First-principles data

Crystal  Space group  System  Theory  Remark  Result
Zr2Zn3Al3  Pmmm  neutral Zn-on-Zr antisite, 32-atom cell  HSE06 hybrid DFT  -  D(E) averaged from about 0.4 eV below to about 0.4 eV above EF 0.265 states/eV per atom
L10 CoPt  P4/mmm  Al substituting for Co, 1 in 16  r2SCAN+rVV10  -  D(E) averaged from about 0.4 eV below to about 0.4 eV above EF 0.744 states/eV per atom; DOS spin polarization near EF -62.19 %; total spin moment per cell 36.83 μ_B; largest atomic spin magnetic moment 2.226 μ_B
BaCuSi  P4/nmm  neutral H interstitial, 24-atom cell  HSEsol  -  D(E) averaged from about 0.4 eV below to about 0.4 eV above EF 0.424 states/eV per atom
AgCu19  P-1  -  r2SCAN+SOC  -  D(E) averaged from about 0.4 eV below to about 0.4 eV above EF 0.282 states/eV per atom
TaWIr₃Co₃  Amm2, no. 38  -  r2SCAN meta-GGA  -  D(E) averaged from about 0.4 eV below to about 0.4 eV above EF 0.664 states/eV per atom
Ba₃Nb₄O₁₂  Im3̄m, no. 229  -  r2SCAN-L  doubtful  D(E) averaged from about 0.4 eV below to about 0.4 eV above EF 0.186 states/eV per atom
MoCuAl4  I4/mmm  -  GGA-PBEsol  -  D(E) averaged from about 0.4 eV below to about 0.4 eV above EF 0.181 states/eV per atom
NaBaNb2O6  P4/mmm  -  optB88-vdW  -  D(E) averaged from about 0.4 eV below to about 0.4 eV above EF 0.184 states/eV per atom